DFT results

At the r²SCAN+rVV10 level, BaSrCuGe (R3m) shows a heat of formation of -0.4 eV atom⁻¹.

At the DFT (r2SCAN) level, DyIr2Si2 (I4/mmm, No. 139) shows a heat of formation of -1.2 eV atom⁻¹.

According to vdW-DF3-opt1, ScHfZrZn3 (I4/mmm, No. 139) (remark: doubtful: it includes the strain energy of another functional's geometry) has a heat of formation of -0.3 eV atom⁻¹.

According to SCAN+rVV10, a freestanding sheet of InBi2Te4 (R-3m, No. 166) (1 monolayer) (remark: doubtful: it includes the strain energy of another functional's geometry) has a heat of formation of -0.1 eV atom⁻¹.

According to r²SCAN+rVV10, B4PAs2Sb (R3m, No. 160) has a heat of formation of 0.0 eV atom⁻¹.

At the DFT (r2SCAN) level, Mg3ZnIn4As4Se4 (R3m, No. 160) shows a heat of formation of -0.8 eV atom⁻¹.

At the SG4 level, MgY3Ir2RhZn2 (Amm2, No. 38) (remark: doubtful: it includes the strain energy of another functional's geometry) shows a heat of formation of -0.6 eV atom⁻¹.

At the hybrid DFT (HSE06) level, Ti2NbC2N (I4mm, No. 107) (remark: doubtful: it includes the strain energy of another functional's geometry) shows a heat of formation of -1.2 eV atom⁻¹.

According to PET-OMAD-S (machine-learned potential), PdCu3Ga3 (P63/m, No. 176) has a heat of formation of -0.3 eV atom⁻¹.

According to SevenNet-l3i5 (machine-learned potential), Zr6C2O (Pnnm) has a heat of formation of -1.0 eV atom⁻¹.

At the SevenNet-l3i5 (machine-learned potential) level, MnFeCo2 (I-4m2) shows a heat of formation of 0.0 eV atom⁻¹.

At the PET-OMAD-S+D3(BJ) (machine-learned potential) level, KCaBrI2 (P21/m) (remark: doubtful: it relaxed to a cell whose proportions differ from the given one's by over 8%) shows a heat of formation of -2.0 eV atom⁻¹.

According to WC, Sr4HfTiO8 (Cmmm) (remark: doubtful: it includes the strain energy of another functional's geometry) has a heat of formation of -3.4 eV atom⁻¹.

According to DFT-PBEsol, La2Ir2Ga3 (C2/m, No. 12) has a heat of formation of -0.7 eV atom⁻¹.

At the MACE-MPA-0 (machine-learned potential) level, Zr3US4Se4 (Pm, No. 6) shows a heat of formation of -1.3 eV atom⁻¹.

According to DFT (LDA), TiRhCoZn (F-43m, No. 216) (remark: doubtful: it includes the strain energy of another functional's geometry) has a heat of formation of -0.6 eV atom⁻¹.

According to PET-OMat-S (machine-learned potential), V2Mn3CoSi2 (R3m, No. 160) has a heat of formation of -0.6 eV atom⁻¹.

At the DFT (r2SCAN) level, SrLa2SnO6 (P21/c, No. 14) shows a heat of formation of -2.9 eV atom⁻¹.

At the PET-OMAD-S (machine-learned potential) level, Zr2IrP (P21/m, No. 11) shows a heat of formation of -1.1 eV atom⁻¹.

According to DFT-PBEsol, Zr4CN2 (Imma, No. 74) has a heat of formation of -1.5 eV atom⁻¹.

At the r²SCAN+rVV10 level, strontium chromate (I41/a, No. 88) shows a heat of formation of -2.6 eV atom⁻¹. Experimentally, SrCrO4 (monoclinic, P21/c) has a formation enthalpy of -1435 kJ/mol.

According to hybrid DFT (HSE06), CaGe2P2 (R-3m, No. 166) (remark: doubtful: it includes the strain energy of another functional's geometry) has a heat of formation of -0.4 eV atom⁻¹.

According to DFT-PBEsol, BeCdSn2As4 (I-42m) has a heat of formation of -0.1 eV atom⁻¹.

According to DFT (r2SCAN), Hf2GeN (P63/mmc, No. 194) has a heat of formation of -1.2 eV atom⁻¹.